Calculated properties

According to r2SCAN, LaTiSn (P4/nmm) has a net moment of 0.12 μB/atom.
At the r2SCAN+rVV10 level, KMgCrSe3 (P21/m) shows a net moment of 0.50 μB/atom.
At the r2SCAN level, Tl3NpV2S6 (C2/m) shows a net moment of 0.67 μB/atom.
At the r2SCAN+rVV10 level, LaCoSi (P4/nmm) shows a net moment of 0.00 μB/atom.
At the r2SCAN level, Zr2Mn (P-3m1) shows a net moment of 0.00 μB/atom.
According to r2SCAN, Fe3RhPd4 (Pmma) has a net moment of 1.47 μB/atom.
According to r2SCAN+U+rVV10, FrVBr3 (P63/mmc) has a net moment of 0.00 μB/atom.
According to r2SCAN+U, stillwellite-(Ce) (CeSiBO5) has a net moment of 0.12 μB/atom.
According to r2SCAN, V3Mn4Co (P4/mmm) has a net moment of 0.67 μB/atom.
According to r2SCAN, Ba2ZnTaO6 (Fm-3m) has a net moment of 0.10 μB/atom.
At the r2SCAN+U level, Tl2Ba2CuO6 (Cmce) shows a net moment of 0.00 μB/atom.
According to r2SCAN, Co4Ge5 (P-4c2) has a net moment of 0.00 μB/atom.